Computed values

formula	case	method	remark	result
α-cristobalite SiO2(101) with 4.9 single silanols per nm²	reaction O-Zr(NEtMe)(OH)2* + H2O → O-Zr(OH)3* + HNEtMe (co-reactant's ligand exchange; following O-H* + Zr(NEtMe)4 → O-Zr(NEtMe)3* + HNEtMe and then O-Zr(NEtMe)3* + H2O → O-Zr(NEtMe)2(OH)* + HNEtMe and then O-Zr(NEtMe)2(OH)* + H2O → O-Zr(NEtMe)(OH)2* + HNEtMe; the grafted Zr is bonded to one O and one OH of the surface), 1.63 nm² cell	RPBE//r2SCAN+rVV10	r2SCAN+rVV10 missed its lab check on barriers	activation energy from the adsorbed state 0.19 eV; TS energy relative to isolated reactants 0.11 eV; reverse activation energy relative to the adsorbed products 0.87 eV; overall E$_a$ (max. rise from any state to a later state, incl. desorption) 0.19 eV
(111) surface of germanium with every outermost atom terminated by a single hydrogen atom	etch step (*Ge)SiH2Cl + HF(g) + H2O(g) → *GeH + H2O(g) + SiH2ClF(g) (HF breaking the last Si-Ge back bond, with H2O as the proton's relay), cell area 1.25 nm²	r2SCAN+rVV10	this method missed its lab check on barriers	activation energy from the adsorbed state 0.87 eV; TS energy relative to isolated reactants 0.05 eV; reverse activation energy relative to the adsorbed products 1.45 eV
β-Si$_3$N$_4$(0001) functionalized with 6.0 NH$_2$ and 6.0 NH per square nanometer	reaction N-H* + N-Zr(C5H5)(NMe2)2* → (N)2Zr(C5H5)(NMe2)* + HNMe2 (later ligand exchange; following N-H* + ZrCp(NMe2)3 → N-Zr(C5H5)(NMe2)2* + HNMe2; the grafted Zr is bonded to one NH of the surface), cell area 1.50 nm²	HSE06-D3(BJ)//r2SCAN+rVV10	r2SCAN+rVV10 missed its lab check on barriers; may be largely strain	reaction barrier 0.83 eV; reverse activation energy relative to the adsorbed products 0.95 eV
Si(100)-(2×1), with one Br on each dimer atom	etch step (*Si)2(*SiBr)SiBr + H2O(g) → (*Si)2SiBr(OH) + *SiHBr (H2O breaking the Si-Si dimer bond), 1.18 nm² cell	rev-vdW-DF2//r2SCAN+rVV10	r2SCAN+rVV10 missed its lab check on barriers	activation energy from the adsorbed state 1.76 eV; overall energy barrier (largest rise from any state to a later one) 1.76 eV